First-principles data

hexagonal lanthanum oxide in No. 164, nearest-neighbor Y_La–Sr_La pair, charge 0, spin 1/2, about C1 symmetry, nucleus: La with 7 O at 2.37 to 2.76 Å, 4.42 Å from the atom with the most spin by DD-PBE0 on HSE06 geometries (remark: a lower, rearranged state exists; the isotropic part lacks core polarization) -> isotropic ¹³⁹La hyperfine coupling a 8.03 MHz, axial ¹³⁹La hyperfine coupling b (A∥ = a + 2b) 6.34 MHz